Simulation summary

stannite Cu₂ZnSnSe₄, -2.4% uniaxial strain along [110], other dimensions held by r²SCAN => energy relative to the unstrained structure 4.576 meV per atom, longitudinal stress in uniaxial tension (+) or compression (−) -2.699 GPa
Ca1 Mg1 O2 (space group R-3m, #166), -0.8% biaxial strain in the (0001) plane by r²SCAN => energy relative to the unstrained structure 1.398 meV per atom, average in-plane stress (tensile positive) -2.471 GPa
Ga5PAs4 (space group I-4m2), -1.6% biaxial strain in the (001) plane by GFN1-xTB (tight binding) => energy relative to the unstrained structure 3.571 meV per atom, average in-plane stress (tensile positive) -1.525 GPa
KTe (space group Pbam), -2.4% biaxial strain in the (001) plane, other dimensions held by r²SCAN+D3(BJ) => energy relative to the unstrained structure 5.635 meV per atom, average in-plane stress (tensile positive) -1.154 GPa
Al2 As3 Ga2 Sb1 (space group Cmm2, #35), +3% uniaxial strain along [010] by MACE-MPA-0 (machine-learned potential) => energy relative to the unstrained structure 5.177 meV per atom, longitudinal stress in uniaxial tension (+) or compression (−) 2.209 GPa
HT-LiCoO₂, +1.2% uniaxial strain along [1-100] by GGA-PBEsol => energy relative to the unstrained structure 1.122 meV per atom, longitudinal stress in uniaxial tension (+) or compression (−) 3.792 GPa
Co2 Ga1 Y3 (space group P4/mmm, #123), -2.25% biaxial strain in the (001) plane, other dimensions held by GGA-PBEsol (remark: doubtful) => energy relative to the unstrained structure 12.25 meV per atom
Ge3 Pb1 Si3 Sn1 (space group Pm, #6), +1.6% biaxial strain in the (001) plane by GFN1-xTB (tight binding) => energy relative to the unstrained structure 3.702 meV per atom, average in-plane stress (tensile positive) 1.357 GPa
Ba4 C2 Cu1 Li1 O10 (space group I-42m, #121), +1.5% uniaxial strain along [100], other dimensions held by GGA-PBEsol => energy relative to the unstrained structure 1.361 meV per atom, longitudinal stress in uniaxial tension (+) or compression (−) 2.080 GPa
Ag2 S2 Sr1 (space group I4₁/amd, #141), -2% uniaxial strain along [110] by r²SCAN => energy relative to the unstrained structure 1.054 meV per atom, longitudinal stress in uniaxial tension (+) or compression (−) -0.708 GPa
Ag1 S4 Sn2 Y1 (space group P2/m, #10), +1% uniaxial strain along [001] by LDA => energy relative to the unstrained structure 0.496 meV per atom, longitudinal stress in uniaxial tension (+) or compression (−) 0.741 GPa
Co2 V1 Zn1 (space group P4/mmm, #123), +1.5% shear strain between [110] and [001] by PET-OMat-S (machine-learned potential) => energy relative to the unstrained structure 0.740 meV per atom, tangential stress 1.328 GPa
MgGeO₃ ilmenite, -1% uniaxial strain along [0001] by r²SCAN+D3(BJ) => energy relative to the unstrained structure 0.873 meV per atom, longitudinal stress in uniaxial tension (+) or compression (−) -2.918 GPa
TiTa4Mo (space group C2/m), +1.5% uniaxial strain along [100] by EAM (force field) => energy relative to the unstrained structure 1.868 meV per atom, longitudinal stress in uniaxial tension (+) or compression (−) 2.292 GPa
N6 Zn1 (space group C2, #5), +3% uniaxial strain along [100], other dimensions held by r²SCAN => energy relative to the unstrained structure 1.458 meV per atom, longitudinal stress in uniaxial tension (+) or compression (−) 1.084 GPa
In4As2NP (space group Cm), +3% uniaxial strain along [001], other dimensions held by MACE-MPA-0 (machine-learned potential) => energy relative to the unstrained structure 6.764 meV per atom, longitudinal stress in uniaxial tension (+) or compression (−) 2.887 GPa
Sn3GeSi (space group R3m), +5.4% shear strain between [1-100] and [0001] by GGA-PBEsol => energy relative to the unstrained structure 6.832 meV per atom, tangential stress 1.371 GPa
rock-salt CaO (space group Fm-3m), +1.6% uniaxial strain along [110] by r²SCAN+D3(BJ) => energy relative to the unstrained structure 2.134 meV per atom, longitudinal stress in uniaxial tension (+) or compression (−) 3.124 GPa
TaNbSi2C4 (space group P3m1), -4.5% biaxial strain in the (10-10) plane, other dimensions held by HSE12s => energy relative to the unstrained structure 89.89 meV per atom, average in-plane stress (tensile positive) -29.05 GPa
Ga1 Hf2 N1 (space group P6₃/mmc, #194), +1.5% uniaxial strain along [1-100] by GGA-PBEsol => energy relative to the unstrained structure 2.642 meV per atom, longitudinal stress in uniaxial tension (+) or compression (−) 3.730 GPa
Al5 As3 P2 (space group I-4m2, #119), +2% biaxial strain in the (110) plane by GFN1-xTB (tight binding) => energy relative to the unstrained structure 4.400 meV per atom, average in-plane stress (tensile positive) 1.589 GPa
SC16 GaAs (space group Pa-3, #205), +3% uniaxial strain along [001], other dimensions held by GGA-PBEsol => energy relative to the unstrained structure 6.852 meV per atom, longitudinal stress in uniaxial tension (+) or compression (−) 3.468 GPa
As4 Ca3 Cd2 Cu2 (space group P-3m1, #164), -2.25% biaxial strain in the (11-20) plane by LDA => energy relative to the unstrained structure 9.020 meV per atom, average in-plane stress (tensile positive) -3.174 GPa
F1 Ti1 (space group R-3m, #166), +2% biaxial strain in the (0001) plane by rVV10 => energy relative to the unstrained structure 7.511 meV per atom, average in-plane stress (tensile positive) 4.504 GPa
GeSiC2 (space group P-6m2), +1.5% uniaxial strain along [1-100] by GFN1-xTB (tight binding) (remark: doubtful: it relaxed to a cell whose proportions differ from the given one's by over 8%) => energy relative to the unstrained structure 3.868 meV per atom, longitudinal stress in uniaxial tension (+) or compression (−) 4.545 GPa
Cd4 S3 Se1 Te2 Zn2 (space group C2, #5), -3% biaxial strain in the (001) plane by Stillinger-Weber (force field) => energy relative to the unstrained structure 13.16 meV per atom, average in-plane stress (tensile positive) -2.792 GPa
Ru3 Si4 W1 (space group R3, #146), +2.25% shear strain between [11-20] and [1-100] by PET-MAD-S 1.6 (machine-learned potential) => energy relative to the unstrained structure 2.131 meV per atom, tangential stress 2.212 GPa
Cu2 S3 Si1 (space group Imm2, #44), -2.25% biaxial strain in the (010) plane by MS0 => energy relative to the unstrained structure 10.81 meV per atom, average in-plane stress (tensile positive) -4.005 GPa
Cu2 Mg1 S4 Si1 (space group I-42m, #121), +2.25% biaxial strain in the (001) plane by LDA => energy relative to the unstrained structure 5.418 meV per atom, average in-plane stress (tensile positive) 2.201 GPa
Bi1 Ga1 O4 (space group Cmmm, #65), +4.5% shear strain between [100] and [001] by SCAN => energy relative to the unstrained structure 4.840 meV per atom, tangential stress 2.944 GPa
InGa3P2As2 (space group R3m), +3.38% shear strain between [0001] and [1-100] by r²SCAN => energy relative to the unstrained structure 3.259 meV per atom, tangential stress 1.365 GPa
Br5 Cd1 Cl1 Rb1 Y1 (space group P1, #1), -1% uniaxial strain along [001] by GGA-PBEsol => energy relative to the unstrained structure 0.069 meV per atom, longitudinal stress in uniaxial tension (+) or compression (−) -0.062 GPa